Calculated properties

Calculations on a polar Pca2_1 Hf0.5Zr0.5O2(001) slab between the N faces of two TiN(111) electrodes shorted together (8 cation planes thick, ordered alloy, rock-salt TiN strained to fit the film, abrupt single-domain model, polarization counted from cubic fluorite, with 1/2 O added and 1/2 H added for each outermost cation at its top interface) with LDA on r²SCAN+rVV10 geometries (remark: not checked against measurements; an electrode reconstructed) yield a difference between the polarities in the two interfaces' mean electron barrier (polarized up minus down) of -1.45 eV and an energy difference between the polarities (polarized up minus down) of 0.62 J/m².